Calculations on the point defect V_O in cubic yttrium oxide (Ia3̄) (charge +1, spin 1/2, about C1 symmetry, nucleus: Y with 5 O at 2.21 to 2.31 Å, with the most spin) with DD-PBE0 on HSE06 geometries (remark: hardly checked against measurements for such a metal; the orbital term is left out, and may be large; the isotropic part lacks core polarization) yield an isotropic part of the ⁸⁹Y hyperfine tensor of -60.7 MHz and a ⁸⁹Y dipolar hyperfine coupling constant T (A∥ = A_iso + 2T) of -6.24 MHz.